DFT results

Calculations on rhombohedral BaBiO3 (R-3) with rSCAN (remark: doubtful: it includes the strain energy of another functional's geometry) yield a total energy with respect to the C2/m structure of 0.81 meV/atom.
Calculations on RhCo (Pm-3m) with vdW-DF-cx (remark: doubtful: it includes the strain energy of another functional's geometry) yield a total energy with respect to the C2/m structure of 140.8 meV/atom.
Calculations on orthorhombic copper(I) telluride (Cmcm, No. 63) with HSE06+D3(BJ) (remark: doubtful: it includes the strain energy of another functional's geometry) yield a total energy with respect to the C2/m structure of 135.4 meV/atom.
Calculations on PbAs (P63/mmc) with PET-OMat-S (machine-learned potential) (remark: doubtful: it includes the strain energy of another functional's geometry) yield a total energy with respect to the C2/m structure of 72.69 meV/atom.
Calculations on trigonal BiIn4 (P-3m1, No. 164) with TM (remark: doubtful: it includes the strain energy of another functional's geometry) yield a total energy with respect to the C2/m structure of 11.61 meV/atom.
Calculations on orthorhombic oxygen (Cmme, No. 67) with HSE06+D3 yield a total energy with respect to the C2/m structure of 409.6 meV/atom.
With r2SCAN, we obtain for diamond (carbon) a total energy with respect to the C2/m structure of -229.7 meV/atom.
With SevenNet-l3i5 (machine-learned potential), we obtain for GaSb2Se (C2/m) (started as P-1) (remark: doubtful: it relaxed to a cell whose proportions differ from the given one's by over 8%) a total energy with respect to the C2/m structure of 1.51 meV/atom.